DFT results

Compound	Space group	Case	Theory	Remark	net magnetization [Bohr magnetons per atom]
Co1 Fe2 Pd1	No. 99	keeping the Fe2CoNi lattice	PBEsol	-	1.9
F3 Li1 Mn1	No. 182	-	r2SCAN	not the ground state	1.0
Cr1 F18 Li6 Ti2	No. 164	-	r2SCAN	-	0.1
Bi1 In1 Mn3 Ti3	No. 38	-	LDA	-	0.4
Ag4 Cr1 Fe3 O8	No. 12	-	PBE+U	-	0.1
Br6 Gd1 Na3	No. 146	-	PBE	-	0.7
TlCr5O8	Pmna	-	r2SCAN	-	1.2
Mn1 Te2 Zn1	No. 8	-	PBEsol	-	0.0